Zn on In's site next to Zn on In's site in bixbyite In2O3 in Ia-3 was studied in HSE06 (remark: the host may rearrange around Zn_In–Zn_In(+2); the host may rearrange around Zn_In(+1)), where its pair binding energy for Fermi level at the host's own trapped hole's level (> 0 is attractive) equals 1.02 eV.
The (110) surface of Mg3CdSe4 in P-43m (ending in MgCdSe2 over Mg2Se2, from the bulk band edges) was studied in HSE06, where its E$_{vac}$ − E$_{CBM}$ equals 3.81 eV.
Within r²SCAN, the (10$\bar{1}$0) surface of Nb$_3$AlC$_2$ in #194 (outermost layer 0.5 Al (out of NbAl), subsurface Nb (out of NbC), C (out of NbC), NbAl$_{0.5}$ (out of NbAl) and NbC) is found to have a vacuum work function of 3.95 eV.
Within r²SCAN, a random substitutional alloy of Cr$_{0.75}$Zn$_{0.25}$Pt$_3$ in #221 is found to have an average magnitude of the local Cr spin moment (atomic spheres) of 3.10 μ_B.